DFT results

[PBE+D3(BJ)] CuSn2ZnO4 (P4/nmm), on the lattice of CdSn2ZnO4 (remark: doubtful): magnetic moment per atom = 0.0 μ_B/atom
[PBEsol] Y2V2AlSb (Amm2) (remark: not the ground state): magnetic moment per atom = 0.5 μ_B/atom
[r2SCAN] CrTiCN (Pmmm), +4.5% shear strain between [010] and [001]: magnetic moment per atom = 0.0 μ_B/atom
[PBE+U] Sr2VAlO5 (Ima2): magnetic moment per atom = 0.0 μ_B/atom
[PBEsol] CoPd (Cmmm), +1% uniaxial strain along [001]: magnetic moment per atom = 1.1 μ_B/atom [observed: unstrained CoPd (phase not stated): saturation moment per atom 1.16 μB]
[vdW-DF-C09] ZrTiBr₃Cl₃ (P31m), +1% biaxial strain in the (0001) plane, other dimensions held: magnetic moment per atom = 0.0 μ_B/atom
[PBEsol] MoFeCu₂ (Pmmm): magnetic moment per atom = 0.0 μ_B/atom
[PBEsol] EuAu₂Sn (Fm3̄m), +2.4% biaxial strain in the (110) plane: magnetic moment per atom = 1.7 μ_B/atom
[PBE] Li₈MgMn₃Ni₄ (P4̄3m): magnetic moment per atom = 0.8 μ_B/atom
[vdW-DF2] TiCo (P4/nmm): magnetic moment per atom = 0.5 μ_B/atom
[PBE+U] Ca₃MnRhO₆ (C2/c): magnetic moment per atom = 0.0 μ_B/atom
[r2SCAN] TiZrN2 (P-6m2): magnetic moment per atom = 0.2 μ_B/atom
[LDA+U] TiVO4 (Pc), +1% uniaxial strain along [001]: magnetic moment per atom = 0.2 μ_B/atom
[HSE06] CoNiO₄, sheet, +2% uniaxial strain along a shortest lattice vector, other dimensions held: magnetic moment per atom = 0.2 μ_B/atom
[PBEsol] manganese orthotellurate (Mn₃TeO₆) (R3̄): magnetic moment per atom = 1.5 μ_B/atom
[PBE+U] Gd₃Rh₉Sn₃Si₂ (P6̄2m): magnetic moment per atom = 1.2 μ_B/atom